- zinc-blende AlP [F-43m], -2% biaxial strain in the (001) plane: PBE strain energy 6.840 meV/atom, average of the two in-plane principal stresses (tension taken as positive) -2.659 GPa
- CsAuSe [Cmcm], uniaxial strain ∥ [100]: +2.4%: MACE-MPA-0 (machine-learned potential) strain energy 1.574 meV/atom, uniaxial stress σ (positive in tension) 0.514 GPa
- Si4GeSn3 [Cm], +1% uniaxial strain along [100]: PET-MAD-S 1.6 (machine-learned potential) strain energy 0.793 meV/atom, uniaxial stress σ (positive in tension) 0.963 GPa
- CuZnSSe [P3m1], under biaxial strain of +2% in the (10-10) plane, other dimensions fixed: SevenNet-l3i5 (machine-learned potential) strain energy 7.283 meV/atom, average of the two in-plane principal stresses (tension taken as positive) 2.746 GPa
- ordered W0.5Mo0.5O3 [P21], shear strain of +1.12% between the [100] and [010] directions: PBEsol strain energy 0.247 meV/atom, shear stress component 0.630 GPa
- ordered Al0.25Ga0.75N [P3m1], under uniaxial strain of -2.25% in the [11-20] direction, other dimensions fixed: PET-OMAD-S (machine-learned potential) strain energy 6.167 meV/atom, uniaxial stress σ (positive in tension) -7.941 GPa
- alpha-quartz silica, biaxial ε∥ = +0.8%, (0001) plane: LDA strain energy 0.260 meV/atom, average of the two in-plane principal stresses (tension taken as positive) 0.679 GPa
- ZrMoS4 [P-6m2], biaxial ε∥ = +2%, (0001) plane: rev-vdW-DF2 strain energy 10.22 meV/atom, average of the two in-plane principal stresses (tension taken as positive) 4.137 GPa